Simulation summary

| formula | space group | method | remark | effective mass of electrons [m_0] |
|---|---|---|---|---|
| rhombohedral KBa2AgBr6 | R3 | DFT (PBEsol) | - | 0.39 |
| tetragonal Cu2TlAlS4 | I-4 | DFT (r2SCAN) | - | 0.11 |
| triclinic CuAg3Ge2S4Te2 | P1 | r²SCAN+D3(BJ) | - | 0.11 |
| Rb5NaH6 | P-62m | DFT (PBEsol) | - | 0.47 |
| monoclinic MgH4O2I2 | C2/m | OFR2 | - | 0.33 |
| orthorhombic Li2SrSnTe2Se2 | Fmm2 | DFT (PBEsol) | - | 0.37 |
| monoclinic SrCaPbSnO6 | Pc | r²SCAN+rVV10 | - | 0.47 |
| cubic SrCaAuSb | F-43m | DFT (LDA) | - | 0.12 |
| Cs2AsF5 | I4mm | DFT (r2SCAN) | - | 1.53 |
| rhombohedral Mg3ZnSeTe3 | R3m | DFT (LDA) | - | 0.13 |
| tetragonal Al3PAs2 | I-4m2 | hybrid DFT (HSE06) | doubtful | 0.32 |
| tetragonal Cs2MnCl4Br2 | I4/mmm | AM05+U+SOC | - | 0.98 |
| Ca2MgTe3 | P-3m1 | GLLB-SC | - | 0.38 |
| monoclinic La2TaNbO8 | Cm | r²SCAN+D3(BJ) | - | 1.13 |
| tetragonal MgCdZn2Se4 | P-42m | DFT (r2SCAN) | - | 0.14 |
| monoclinic CdZn3Se2STe | Cm | DFT (r2SCAN) | - | 0.13 |
| AlB4N5 | R3m | MGGAC | - | 0.50 |
| As2S2Se | R3m | r²SCAN+rVV10 | - | 0.21 |
| orthorhombic Ba4BiTaO8 | Cmmm | DFT (r2SCAN) | - | 0.57 |
| monoclinic Sr2MnPbTe4 | P2/m | hybrid DFT (HSE06) | doubtful | 0.29 |
| BaSrBi2O2Se3 | Cm | DFT (PBEsol) | doubtful | 0.32 |
| rhombohedral BeCd4Se5 | R3m | DFT (PBEsol) | - | 0.08 |
| monoclinic BaSrN6Cl2 | Pm | DFT (r2SCAN) | - | 1.10 |
| trigonal LuHfSbO6 | P312 | DFT (r2SCAN) | - | 0.44 |